First-principles data

At the rev-vdW-DF2//r²SCAN+rVV10 level, the etch step *RuO + *O → RuO2(g) (the Ru is an adatom, and takes O from the terrace) on Ru(0001) + 8.9 O nm⁻² (terrace) (1.01 nm² cell) (remark: not checked against measurements) shows a ΔE_rxn before desorption of the products of -0.29 eV and a reaction energy to the adsorbed product in its most stable configuration found of -0.51 eV.
At the RPBE//rev-vdW-DF2 level, *CH3CCH → *CH3CC + *H over Mo(110) (remark: not checked against measurements) shows a ΔE_rxn (species adsorbed separately) of -0.03 eV.